Relaxed structures from a DFT study of these cases:
- a 2-atom Nb cluster on Ag(111)
- a single Nb adatom on Ag(111)
- a 3-atom Nb cluster on Ag(111)
- a 4-atom Nb cluster on Ag(111)
- a 5-atom Nb cluster on Ag(111)
- a 6-atom Nb cluster on Ag(111)

They can include metastable forms and reference structures, such as a clean host or a free molecule. Learned potentials proposed many of the starting structures, and made any amorphous part.

A slab (Ag64Nb5), relaxed in PBEsol with the first 32 atoms held:
69
Lattice="11.467 0 0 5.7335 9.9307 0 0 0 25.4569" pbc="T T F"
Ag 1.433 0.827 1.989
Ag 4.3 0.827 1.989
Ag 7.167 0.827 1.989
Ag 10.034 0.827 1.989
Ag 2.867 3.31 1.989
Ag 5.734 3.31 1.989
Ag 8.601 3.31 1.989
Ag 11.467 3.31 1.989
Ag 4.3 5.793 1.989
Ag 7.167 5.793 1.989
Ag 10.034 5.793 1.989
Ag 12.901 5.793 1.989
Ag 5.734 8.275 1.989
Ag 8.601 8.275 1.989
Ag 11.467 8.275 1.989
Ag 14.333 8.275 1.989
Ag 2.867 1.655 4.33
Ag 5.734 1.655 4.33
Ag 8.601 1.655 4.33
Ag 11.467 1.655 4.33
Ag 4.3 4.138 4.33
Ag 7.167 4.138 4.33
Ag 10.034 4.138 4.33
Ag 12.901 4.138 4.33
Ag 5.734 6.621 4.33
Ag 8.601 6.621 4.33
Ag 11.467 6.621 4.33
Ag 14.333 6.621 4.33
Ag 7.167 9.103 4.33
Ag 10.034 9.103 4.33
Ag 12.9 9.103 4.33
Ag 15.767 9.103 4.33
Ag 4.3 2.481 6.647
Ag 7.165 2.492 6.624
Ag 10.034 2.497 6.64
Ag 12.902 2.492 6.624
Ag 8.599 4.966 6.647
Ag 11.469 4.967 6.648
Ag 5.733 9.927 6.624
Ag 8.612 9.909 6.608
Ag 11.455 9.909 6.608
Ag 14.335 9.926 6.624
Ag 2.87 4.972 6.658
Ag 5.73 4.972 6.658
Ag 10.034 7.418 6.653
Ag 7.154 7.452 6.653
Ag 12.914 7.452 6.653
Ag 15.767 7.463 6.671
Ag 1.509 0.805 8.873
Ag 4.3 0.816 8.949
Ag 7.091 0.805 8.873
Ag 10.034 0.851 8.888
Ag 2.884 3.316 8.977
Ag 5.716 3.316 8.977
Ag 8.531 3.331 8.985
Ag 11.536 3.331 8.985
Ag 10.034 5.742 9.034
Ag 4.3 5.835 8.996
Ag 7.157 5.808 8.98
Ag 12.911 5.808 8.98
Ag 8.617 8.25 8.965
Ag 11.45 8.25 8.965
Ag 5.767 8.304 9.052
Ag 14.301 8.304 9.054
Nb 8.544 1.217 11.243
Nb 11.524 1.22 11.243
Nb 10.032 3.236 11.36
Nb 15.77 9.141 11.367
Nb 10.034 1.239 13.248

A slab (Ag64Nb6), relaxed in r2SCAN+rVV10 with the first 32 atoms held:
70
Lattice="11.5315 0 0 5.7657 9.9866 0 0 0 25.6" pbc="T T F"
Ag 1.441 0.832 2
Ag 4.324 0.832 2
Ag 7.207 0.832 2
Ag 10.09 0.832 2
Ag 2.883 3.329 2
Ag 5.766 3.329 2
Ag 8.649 3.329 2
Ag 11.532 3.329 2
Ag 4.324 5.826 2
Ag 7.207 5.826 2
Ag 10.09 5.826 2
Ag 12.973 5.826 2
Ag 5.766 8.322 2
Ag 8.649 8.322 2
Ag 11.532 8.322 2
Ag 14.414 8.322 2
Ag 2.883 1.664 4.354
Ag 5.766 1.664 4.354
Ag 8.649 1.664 4.354
Ag 11.532 1.664 4.354
Ag 4.324 4.161 4.354
Ag 7.207 4.161 4.354
Ag 10.09 4.161 4.354
Ag 12.973 4.161 4.354
Ag 5.766 6.658 4.354
Ag 8.649 6.658 4.354
Ag 11.532 6.658 4.354
Ag 14.414 6.658 4.354
Ag 7.207 9.154 4.354
Ag 10.09 9.154 4.354
Ag 12.973 9.154 4.354
Ag 15.856 9.154 4.354
Ag 7.209 2.536 6.642
Ag 8.619 4.976 6.642
Ag 14.438 9.974 6.646
Ag 2.878 0.009 6.689
Ag 4.328 2.486 6.711
Ag 10.079 2.524 6.735
Ag 12.966 2.498 6.708
Ag 2.886 5 6.697
Ag 5.747 4.986 6.693
Ag 11.569 4.988 6.653
Ag 4.33 7.485 6.693
Ag 7.208 7.489 6.693
Ag 10.086 7.507 6.661
Ag 12.968 7.494 6.705
Ag 5.773 9.984 6.698
Ag 11.509 9.978 6.664
Ag 7.229 0.912 8.816
Ag 10.069 5.741 8.82
Ag 1.422 0.864 9.048
Ag 10.125 0.853 9.04
Ag 2.885 3.337 9.049
Ag 4.345 5.808 9.049
Ag 7.179 5.802 9.031
Ag 8.6 8.371 9.037
Ag 4.268 0.835 9.104
Ag 5.753 3.298 9.106
Ag 11.556 3.372 9.115
Ag 13.032 5.84 9.108
Ag 5.77 8.323 9.075
Ag 11.517 8.328 9.056
Ag 14.464 8.294 9.051
Ag 8.645 3.329 9.217
Nb 8.292 0.074 11.228
Nb 9.002 6.641 11.217
Nb 6.075 0.59 11.35
Nb 11.217 6.129 11.346
Nb 12.871 7.995 11.585
Nb 10.188 8.711 11.582

A slab (Ag64Nb6, net moment 2.5 μB), relaxed in r2SCAN+rVV10 with the first 32 atoms held:
70
Lattice="11.5315 0 0 5.7657 9.9866 0 0 0 25.6" pbc="T T F"
Ag 1.441 0.832 2
Ag 4.324 0.832 2
Ag 7.207 0.832 2
Ag 10.09 0.832 2
Ag 2.883 3.329 2
Ag 5.766 3.329 2
Ag 8.649 3.329 2
Ag 11.532 3.329 2
Ag 4.324 5.826 2
Ag 7.207 5.826 2
Ag 10.09 5.826 2
Ag 12.973 5.826 2
Ag 5.766 8.322 2
Ag 8.649 8.322 2
Ag 11.532 8.322 2
Ag 14.414 8.322 2
Ag 2.883 1.664 4.354
Ag 5.766 1.664 4.354
Ag 8.649 1.664 4.354
Ag 11.532 1.664 4.354
Ag 4.324 4.161 4.354
Ag 7.207 4.161 4.354
Ag 10.09 4.161 4.354
Ag 12.973 4.161 4.354
Ag 5.766 6.658 4.354
Ag 8.649 6.658 4.354
Ag 11.532 6.658 4.354
Ag 14.414 6.658 4.354
Ag 7.207 9.154 4.354
Ag 10.09 9.154 4.354
Ag 12.973 9.154 4.354
Ag 15.856 9.154 4.354
Ag 4.307 2.507 6.643
Ag 7.208 2.526 6.643
Ag 14.48 9.948 6.591
Ag 11.506 9.971 6.643
Ag 10.062 2.507 6.724
Ag 12.942 2.491 6.662
Ag 5.767 5.02 6.667
Ag 8.639 4.99 6.747
Ag 11.519 5.001 6.718
Ag 14.404 5.023 6.662
Ag 4.337 7.483 6.688
Ag 7.234 7.474 6.739
Ag 10.088 7.499 6.746
Ag 12.949 7.509 6.724
Ag 5.778 9.979 6.688
Ag 8.626 9.972 6.667
Ag 7.345 0.753 8.751
Ag 4.292 0.84 8.925
Ag 2.782 3.387 8.924
Ag 5.746 3.352 8.924
Ag 5.779 8.314 9.049
Ag 1.419 0.823 9.057
Ag 10.118 0.823 9.05
Ag 11.489 3.332 9.066
Ag 4.322 5.848 9.056
Ag 10.063 5.842 9.091
Ag 12.95 5.861 9.067
Ag 14.437 8.302 9.05
Ag 8.599 3.298 9.222
Ag 7.19 5.811 9.183
Ag 8.652 8.345 9.181
Ag 11.533 8.381 9.22
Nb 6.173 1.427 11.063
Nb 3.038 1.787 11.334
Nb 4.298 3.961 11.33
Nb 6.706 3.906 11.601
Nb 10.057 9.712 11.602
Nb 5.06 2.064 13.132

A slab (Ag64Nb6, net moment 2.5 μB), relaxed in r2SCAN+rVV10 with the first 32 atoms held:
70
Lattice="11.5315 0 0 5.7657 9.9866 0 0 0 25.6" pbc="T T F"
Ag 1.441 0.832 2
Ag 4.324 0.832 2
Ag 7.207 0.832 2
Ag 10.09 0.832 2
Ag 2.883 3.329 2
Ag 5.766 3.329 2
Ag 8.649 3.329 2
Ag 11.532 3.329 2
Ag 4.324 5.826 2
Ag 7.207 5.826 2
Ag 10.09 5.826 2
Ag 12.973 5.826 2
Ag 5.766 8.322 2
Ag 8.649 8.322 2
Ag 11.532 8.322 2
Ag 14.414 8.322 2
Ag 2.883 1.664 4.354
Ag 5.766 1.664 4.354
Ag 8.649 1.664 4.354
Ag 11.532 1.664 4.354
Ag 4.324 4.161 4.354
Ag 7.207 4.161 4.354
Ag 10.09 4.161 4.354
Ag 12.973 4.161 4.354
Ag 5.766 6.658 4.354
Ag 8.649 6.658 4.354
Ag 11.532 6.658 4.354
Ag 14.414 6.658 4.354
Ag 7.207 9.154 4.354
Ag 10.09 9.154 4.354
Ag 12.973 9.154 4.354
Ag 15.856 9.154 4.354
Ag 5.756 0.002 6.646
Ag 8.65 0 6.636
Ag 10.077 2.567 6.626
Ag 12.971 7.48 6.646
Ag 5.82 9.939 6.626
Ag 1.44 2.496 6.706
Ag 4.338 2.502 6.705
Ag 7.21 2.517 6.69
Ag 2.895 5.003 6.706
Ag 5.745 4.981 6.746
Ag 8.626 4.989 6.734
Ag 11.536 5.008 6.695
Ag 4.343 7.481 6.69
Ag 7.193 7.472 6.734
Ag 10.056 7.47 6.651
Ag 8.664 9.982 6.695
Ag 10.241 0.919 8.759
Ag 7.185 0.826 8.931
Ag 11.445 8.271 8.919
Ag 14.398 8.307 8.933
Ag 1.48 0.834 9.048
Ag 2.905 3.341 9.04
Ag 11.552 3.361 9.048
Ag 4.313 0.844 9.063
Ag 7.186 5.812 9.095
Ag 10.071 5.8 9.064
Ag 12.978 5.809 9.064
Ag 8.618 8.317 9.064
Ag 5.778 3.313 9.181
Ag 8.656 3.276 9.207
Ag 4.318 5.844 9.182
Ag 5.725 8.354 9.206
Nb 9.069 0.244 11.073
Nb 12.948 7.689 11.34
Nb 11.692 9.864 11.337
Nb 7.176 1.935 11.601
Nb 15.358 7.746 11.601
Nb 13.717 9.579 13.134

A slab (Ag64Nb6), relaxed in RPBE with the first 32 atoms held:
70
Lattice="11.9102 0 0 5.9551 10.3145 0 0 0 26.4407" pbc="T T F"
Ag 1.488 0.859 2.066
Ag 4.466 0.859 2.066
Ag 7.444 0.859 2.066
Ag 10.421 0.859 2.066
Ag 2.978 3.438 2.066
Ag 5.955 3.438 2.066
Ag 8.933 3.438 2.066
Ag 11.911 3.438 2.066
Ag 4.466 6.017 2.066
Ag 7.444 6.017 2.066
Ag 10.421 6.017 2.066
Ag 13.399 6.017 2.066
Ag 5.955 8.595 2.066
Ag 8.933 8.595 2.066
Ag 11.911 8.595 2.066
Ag 14.887 8.595 2.066
Ag 2.978 1.719 4.497
Ag 5.955 1.719 4.497
Ag 8.933 1.719 4.497
Ag 11.911 1.719 4.497
Ag 4.466 4.298 4.497
Ag 7.444 4.298 4.497
Ag 10.421 4.298 4.497
Ag 13.399 4.298 4.497
Ag 5.955 6.877 4.497
Ag 8.933 6.877 4.497
Ag 11.911 6.877 4.497
Ag 14.887 6.877 4.497
Ag 7.444 9.455 4.497
Ag 10.421 9.455 4.497
Ag 13.399 9.455 4.497
Ag 16.377 9.455 4.497
Ag 0.002 0 6.904
Ag 2.978 0.004 6.908
Ag 4.472 2.561 6.923
Ag 7.448 2.615 6.852
Ag 10.412 2.601 6.949
Ag 13.392 2.582 6.91
Ag 5.945 5.149 6.904
Ag 8.907 5.139 6.852
Ag 11.947 5.154 6.864
Ag 14.888 5.167 6.907
Ag 4.466 7.733 6.903
Ag 7.452 7.738 6.905
Ag 13.393 7.74 6.922
Ag 10.421 7.752 6.878
Ag 11.892 10.303 6.882
Ag 14.904 10.301 6.862
Ag 7.466 0.955 9.114
Ag 10.402 5.919 9.11
Ag 1.463 0.895 9.311
Ag 10.44 0.868 9.339
Ag 2.981 3.443 9.319
Ag 4.496 5.991 9.316
Ag 7.433 6.001 9.33
Ag 5.96 8.595 9.334
Ag 4.411 0.856 9.422
Ag 5.939 3.401 9.394
Ag 11.94 3.485 9.401
Ag 13.463 6.032 9.42
Ag 11.899 8.598 9.356
Ag 14.937 8.551 9.363
Ag 8.887 8.651 9.355
Ag 8.93 3.44 9.497
Nb 8.518 0.027 11.563
Nb 9.346 6.875 11.554
Nb 6.282 0.537 11.694
Nb 11.583 6.366 11.681
Nb 13.257 8.254 11.929
Nb 10.565 8.964 11.927

A slab (Ag64Nb6), relaxed in PBEsol with the first 32 atoms held:
70
Lattice="11.467 0 0 5.7335 9.9307 0 0 0 25.4569" pbc="T T F"
Ag 1.433 0.827 1.989
Ag 4.3 0.827 1.989
Ag 7.167 0.827 1.989
Ag 10.034 0.827 1.989
Ag 2.867 3.31 1.989
Ag 5.734 3.31 1.989
Ag 8.601 3.31 1.989
Ag 11.467 3.31 1.989
Ag 4.3 5.793 1.989
Ag 7.167 5.793 1.989
Ag 10.034 5.793 1.989
Ag 12.901 5.793 1.989
Ag 5.734 8.275 1.989
Ag 8.601 8.275 1.989
Ag 11.467 8.275 1.989
Ag 14.333 8.275 1.989
Ag 2.867 1.655 4.33
Ag 5.734 1.655 4.33
Ag 8.601 1.655 4.33
Ag 11.467 1.655 4.33
Ag 4.3 4.138 4.33
Ag 7.167 4.138 4.33
Ag 10.034 4.138 4.33
Ag 12.901 4.138 4.33
Ag 5.734 6.621 4.33
Ag 8.601 6.621 4.33
Ag 11.467 6.621 4.33
Ag 14.333 6.621 4.33
Ag 7.167 9.103 4.33
Ag 10.034 9.103 4.33
Ag 12.9 9.103 4.33
Ag 15.767 9.103 4.33
Ag 7.17 2.521 6.603
Ag 8.572 4.949 6.604
Ag 11.505 4.963 6.616
Ag 10.03 7.465 6.622
Ag 11.447 9.924 6.625
Ag 14.358 9.919 6.607
Ag 2.863 0.008 6.652
Ag 4.304 2.472 6.671
Ag 10.025 2.509 6.693
Ag 12.895 2.485 6.666
Ag 2.871 4.973 6.656
Ag 5.716 4.958 6.652
Ag 4.306 7.444 6.654
Ag 7.168 7.447 6.654
Ag 12.899 7.453 6.667
Ag 5.742 9.929 6.656
Ag 7.193 0.906 8.766
Ag 10.012 5.715 8.773
Ag 1.417 0.862 8.985
Ag 10.074 0.852 8.982
Ag 2.871 3.32 8.985
Ag 5.723 3.28 9.043
Ag 4.323 5.777 8.985
Ag 7.138 5.77 8.974
Ag 5.739 8.279 9.011
Ag 8.55 8.321 8.989
Ag 11.454 8.284 8.995
Ag 14.39 8.255 9.005
Ag 4.242 0.832 9.054
Ag 8.599 3.313 9.146
Ag 11.494 3.357 9.051
Ag 12.966 5.811 9.057
Nb 8.936 6.595 11.139
Nb 8.266 0.089 11.153
Nb 6.04 0.591 11.27
Nb 11.161 6.098 11.264
Nb 12.8 7.957 11.491
Nb 10.135 8.664 11.489

A slab (Ag64Nb6, net moment 1.6 μB), relaxed in RPBE with the first 32 atoms held:
70
Lattice="11.9102 0 0 5.9551 10.3145 0 0 0 26.4407" pbc="T T F"
Ag 1.488 0.859 2.066
Ag 4.466 0.859 2.066
Ag 7.444 0.859 2.066
Ag 10.421 0.859 2.066
Ag 2.978 3.438 2.066
Ag 5.955 3.438 2.066
Ag 8.933 3.438 2.066
Ag 11.911 3.438 2.066
Ag 4.466 6.017 2.066
Ag 7.444 6.017 2.066
Ag 10.421 6.017 2.066
Ag 13.399 6.017 2.066
Ag 5.955 8.595 2.066
Ag 8.933 8.595 2.066
Ag 11.911 8.595 2.066
Ag 14.887 8.595 2.066
Ag 2.978 1.719 4.497
Ag 5.955 1.719 4.497
Ag 8.933 1.719 4.497
Ag 11.911 1.719 4.497
Ag 4.466 4.298 4.497
Ag 7.444 4.298 4.497
Ag 10.421 4.298 4.497
Ag 13.399 4.298 4.497
Ag 5.955 6.877 4.497
Ag 8.933 6.877 4.497
Ag 11.911 6.877 4.497
Ag 14.887 6.877 4.497
Ag 7.444 9.455 4.497
Ag 10.421 9.455 4.497
Ag 13.399 9.455 4.497
Ag 16.377 9.455 4.497
Ag 14.956 10.275 6.797
Ag 4.452 2.587 6.862
Ag 7.444 2.609 6.851
Ag 10.389 2.593 6.929
Ag 13.376 2.574 6.881
Ag 5.957 5.186 6.875
Ag 11.895 5.166 6.924
Ag 14.88 5.18 6.881
Ag 4.482 7.722 6.899
Ag 13.371 7.757 6.929
Ag 5.975 10.308 6.899
Ag 8.909 10.298 6.876
Ag 11.884 10.3 6.852
Ag 8.919 5.151 6.963
Ag 7.479 7.715 6.965
Ag 10.419 7.751 6.963
Ag 7.59 0.775 9.028
Ag 4.425 0.844 9.204
Ag 2.882 3.494 9.241
Ag 5.95 3.481 9.204
Ag 10.456 0.85 9.316
Ag 11.861 3.441 9.335
Ag 13.372 6.058 9.335
Ag 5.973 8.585 9.326
Ag 14.913 8.57 9.316
Ag 1.476 0.856 9.366
Ag 4.463 6.03 9.366
Ag 10.389 6.036 9.37
Ag 7.426 5.996 9.523
Ag 8.942 8.621 9.522
Ag 8.867 3.392 9.554
Ag 11.917 8.676 9.553
Nb 6.321 1.506 11.371
Nb 3.245 1.828 11.671
Nb 4.507 4.01 11.67
Nb 6.91 3.97 11.976
Nb 10.435 10.079 11.976
Nb 5.319 2.082 13.522

A slab (Ag64Nb6), relaxed in PBEsol with the first 32 atoms held:
70
Lattice="11.467 0 0 5.7335 9.9307 0 0 0 25.4569" pbc="T T F"
Ag 1.433 0.827 1.989
Ag 4.3 0.827 1.989
Ag 7.167 0.827 1.989
Ag 10.034 0.827 1.989
Ag 2.867 3.31 1.989
Ag 5.734 3.31 1.989
Ag 8.601 3.31 1.989
Ag 11.467 3.31 1.989
Ag 4.3 5.793 1.989
Ag 7.167 5.793 1.989
Ag 10.034 5.793 1.989
Ag 12.901 5.793 1.989
Ag 5.734 8.275 1.989
Ag 8.601 8.275 1.989
Ag 11.467 8.275 1.989
Ag 14.333 8.275 1.989
Ag 2.867 1.655 4.33
Ag 5.734 1.655 4.33
Ag 8.601 1.655 4.33
Ag 11.467 1.655 4.33
Ag 4.3 4.138 4.33
Ag 7.167 4.138 4.33
Ag 10.034 4.138 4.33
Ag 12.901 4.138 4.33
Ag 5.734 6.621 4.33
Ag 8.601 6.621 4.33
Ag 11.467 6.621 4.33
Ag 14.333 6.621 4.33
Ag 7.167 9.103 4.33
Ag 10.034 9.103 4.33
Ag 12.9 9.103 4.33
Ag 15.767 9.103 4.33
Ag 4.283 2.492 6.598
Ag 7.173 2.503 6.602
Ag 12.873 2.474 6.625
Ag 5.739 4.994 6.628
Ag 14.328 4.994 6.625
Ag 4.316 7.442 6.647
Ag 5.747 9.92 6.647
Ag 8.578 9.911 6.629
Ag 11.453 9.915 6.602
Ag 14.396 9.895 6.562
Ag 10.01 2.493 6.678
Ag 8.587 4.961 6.71
Ag 11.454 4.973 6.674
Ag 7.195 7.432 6.703
Ag 10.031 7.461 6.71
Ag 12.88 7.463 6.678
Ag 7.303 0.749 8.724
Ag 5.722 3.327 8.85
Ag 4.28 0.829 8.851
Ag 2.77 3.366 8.874
Ag 1.417 0.814 9.003
Ag 10.068 0.817 8.979
Ag 11.428 3.313 8.999
Ag 4.304 5.814 9.003
Ag 10.007 5.808 9.029
Ag 12.879 5.825 8.999
Ag 5.748 8.268 8.992
Ag 14.36 8.251 8.979
Ag 8.561 3.277 9.146
Ag 7.149 5.785 9.147
Ag 8.598 8.295 9.147
Ag 11.477 8.326 9.145
Nb 6.103 1.442 10.999
Nb 3.05 1.743 11.227
Nb 4.314 3.935 11.227
Nb 6.725 3.875 11.44
Nb 10.042 9.616 11.442
Nb 5.016 2.066 13.055
